Calculated properties

* HfTaAl [P63/mmc], on the lattice of HfZrAl: HSE06 C44 53.28 GPa, Poisson's ratio (Voigt–Reuss–Hill average) 0.246, polycrystalline longitudinal elastic wave velocity v_l 4.155 km/s, shear sound speed (polycrystalline) 2.411 km/s, Debye temperature derived from elastic moduli 292.4 K
* Pb3MgSe2Te2 [R3m]: GFN1-xTB (tight binding) C44 45.57 GPa, Poisson's ratio (Voigt–Reuss–Hill average) 0.332, polycrystalline longitudinal elastic wave velocity v_l 3.639 km/s, shear sound speed (polycrystalline) 1.826 km/s, Debye temperature derived from elastic moduli 205.3 K
* TiNbN [P4/nmm], in the NbCrN lattice: MACE-MPA-0 (machine-learned potential) C44 116.2 GPa, Poisson's ratio (Voigt–Reuss–Hill average) 0.345, polycrystalline longitudinal elastic wave velocity v_l 8.760 km/s, shear sound speed (polycrystalline) 4.262 km/s, Debye temperature derived from elastic moduli 634.8 K
* Rh4Zr4Sb3As [P-43m]: PBEsol C44 70.83 GPa, Poisson's ratio (Voigt–Reuss–Hill average) 0.309, polycrystalline longitudinal elastic wave velocity v_l 5.365 km/s, shear sound speed (polycrystalline) 2.820 km/s, Debye temperature derived from elastic moduli 346.6 K